Simulation summary

Compound; Symmetry; System; Theory; Remark; Result; observed
ferrous pyrophosphate; -; (010)-oriented film, thickness ≈ 12 Å, Co substituted for the outermost Fe; DFT (r2SCAN); -; maximum local spin moment 3.526 μB; -
CuSc3Mg2; P4/mmm, no. 123; (110) facet, 6.9 Å thick layer; DFT (r2SCAN); -; calculated band gap Eg 0.0 eV; -
TiWNb2C4; R3m, no. 160; -; r²SCAN+D3(BJ); doubtful: it includes the strain energy of another functional's geometry; formation energy from the elements -0.6 eV atom⁻¹; -
rutile titanium dioxide; P42/mnm, no. 136; (110) facet, 6.5 Å thick layer; hybrid DFT (HSE06); -; calculated band gap Eg 3.9 eV; bulk TiO2 (rutile, P42/mnm): band gap = 3.0 eV
α-quartz silica; -; antimony substituting for silicon, 11.1% Sb substitution; DFT-PBEsol; -; "cell spin magnetic moment 1 μB; maximum local spin moment 0.215 μB"; -
Sn6CaSr; R-3m, no. 166; (0001) facet, 10.9 Å thick layer; DFT (r2SCAN); -; E_surf 0.4 J m⁻²; -
Ni3Co3IrMo; P-4m2, no. 115; neutral molybdenum monovacancy, supercell size: 32 atoms; PBEsol+DMFT; -; "largest paramagnetic-state d-shell local moment at long times 0.769 μB; max. d-shell μ_inst 1.794 μB"; -
dicopper tin trisulfide; Cmc21, no. 36; (110) facet, 11.4 Å thick layer; HSEsol; -; electron affinity χ 4.6 eV; -